Within r2SCAN+rVV10, BaCuSiTe3 [Pc] is found to have a modulus of rigidity of 15 GPa and a Young's modulus E of 37 GPa.

K₂O₄W [C2/m, #12] was studied in r2SCAN+U, where its modulus of rigidity equals 10 GPa and its Young's modulus E equals 26 GPa.

Within r²SCAN, AgAlHg₂S₄ [I4̄, #82] is found to have a modulus of rigidity of 18 GPa and a Young's modulus E of 48 GPa.

Within r²SCAN, G-phase Ge₇Mg₆Ni₁₆ is found to have a modulus of rigidity of 66 GPa and a Young's modulus E of 172 GPa.

Within r2SCAN+U, LiHgVO4 [Cmcm] is found to have a modulus of rigidity of 22 GPa and a Young's modulus E of 59 GPa.

Within r²SCAN, Fe13Ga3 [Amm2] is found to have a modulus of rigidity of 64 GPa and a Young's modulus E of 168 GPa.

Cd2ZnSe3 [Imm2] was studied in r2SCAN+rVV10, where its modulus of rigidity equals 18 GPa and its Young's modulus E equals 50 GPa.

Ca3N2 [Ia-3] was studied in r²SCAN, where its modulus of rigidity equals 36 GPa and its Young's modulus E equals 93 GPa.

O₅ScTi₂ [C2/c, #15] was studied in r²SCAN, where its modulus of rigidity equals 88 GPa and its Young's modulus E equals 230 GPa.

O₆ScV₂ [Cm, #8] was studied in r2SCAN+U, where its modulus of rigidity equals 72 GPa and its Young's modulus E equals 184 GPa.

AlBi₄In₃ [P4̄3m, #215] was studied in r2SCAN+rVV10, where its modulus of rigidity equals 18 GPa and its Young's modulus E equals 48 GPa.

Sc₃TaZn₃ [R3m, #160] was studied in r²SCAN, where its modulus of rigidity equals 20 GPa and its Young's modulus E equals 56 GPa.

Within r²SCAN, Cu₂Ni₄P₆Sr₃ [Immm, #71] is found to have a modulus of rigidity of 48 GPa and a Young's modulus E of 122 GPa.

Cd₂STe [P3m1, #156] was studied in r2SCAN+rVV10, where its modulus of rigidity equals 14 GPa and its Young's modulus E equals 38 GPa.

AlGeLiTe₄ [I4̄, #82] was studied in r2SCAN+rVV10, where its modulus of rigidity equals 15 GPa and its Young's modulus E equals 37 GPa.

Within r²SCAN, MoSn₂ [I4/mmm, #139] is found to have a modulus of rigidity of 99 GPa and a Young's modulus E of 238 GPa.